Computed values

DFT-r2SCAN run on monoclinic Fe₂SbAsS₂ (P2₁, no. 4) finished: mean electron mass = 4.34 electron masses
DFT (LDA) run on RuNiAl₂, (110) thin film, about 10 Å thick finished: density of states within about 0.2 eV of the Fermi level = 0.554 states/eV per atom
DFT-PBEsol run on trigonal Al₂NP (P3m1, no. 156), (112̄0)-oriented surface, 6.9 Å film finished: ionization potential = 5.31 eV
DFT-PBE run on zinc blende GaBi, (110)-oriented surface, 4.6 Å film finished: mean distance to the nearest neighbour = 2.753 Å, distance between the film's outermost nuclei = 2.911 Å, shortest distance between two atoms = 2.753 Å
DFT-r2SCAN run on monoclinic TiNbAl₆ (C2/m, no. 12), (010)-oriented surface, 3.8 Å film finished: computed band gap = 0.00 eV
PET-OMat-S (machine-learned potential) run on stage-1 LiC₆, (101̄0)-oriented surface, 14.9 Å film finished: surface energy = 3.77 J/m²
HSE06@PBE run on monoclinic ordered Hf₀.₅Zr₀.₅S₂ (C2/m, no. 12) finished: computed band gap = 1.89 eV
DFT-PBEsol run on monoclinic Ta₃V (P2/m, no. 10), neutral Ta vacancy (14-fold site), under -0.8% of biaxial strain in the (001) plane ({211} on the underlying cubic axes), 32-atom cell finished: mean outward shift of the defect site's first shell of neighbours = -0.048 Å, largest shift of a host atom = 0.294 Å